compound; system; method; remark; result
Ga2O3 with an amorphous structure; "Ga atom (bonded to 5 O; 2.88 Å from the defect) at an O vacancy holding one H (charge +1; as H on metal; the missing O was bonded to 3 Ga; nearest metals Ga at 1.8 Å, Ga at 2.0 Å, Ga at 2.9 Å, Ga at 3.0 Å and Ga at 3.4 Å)"; r2SCAN; "not checked against measurements; a learned potential made the glass; without the cell's charged background, about 0.2 eV higher per unit of positive charge; with the core hole its sign may differ"; "initial-state Ga 1s core-level binding energy shift relative to the Ga average in the defect-free film 0.27 eV; initial-state chemical shift of the Ga 1s XPS binding energy from the same atom's defect-free value 0.29 eV"
reaction Mo(CH3)Br3* + H* → MoBr3* + CH4* on the Mo(110) surface; -; harmonic transition-state theory on RPBE//rev-vdW-DF2; "the path may rise further; only an estimate, as no saddle converged; a reactant or product has no intact minimum"; "log10 of the forward reaction rate per site in s⁻¹ at unit coverages and 200 °C 4.1; log10 of the forward reaction rate per site in s⁻¹ at unit coverages and 300 °C 5.8; log10 of the forward reaction rate per site in s⁻¹ at unit coverages and 400 °C 7.1"
amorphous ternary oxide containing indium and zinc in a mole ratio of 1 to 1; "In atom (bonded to 6 O; 3.73 Å from the defect) at an O vacancy holding one H (charge +1; as H on metal; the missing O was bonded to 4 In; nearest metals In at 2.1 Å, In at 2.1 Å, In at 2.4 Å, In at 2.5 Å and In at 3.6 Å)"; r2SCAN; "such values missed their lab check, which had only other elements; a learned potential made the glass"; "¹¹⁵In quadrupole coupling C_Q (eQV_zz/h) 159 MHz; electric field gradient asymmetry parameter 0.87"
gas-phase ion-pair formation e⁻ + Ir(C5Me5)(CO)2 → Ir(CO)2⁻ + C5Me5⁺ + e⁻; -; ωB97M-V//ωB97X-D3(BJ); "not checked against measurements; far from the other functionals"; thermochemical onset at 0 K 9.28 eV